CdMgSSe in Pm, (010)-oriented surface, slab thickness = 10.4 Å by PBEsol → ionization potential 6.10 eV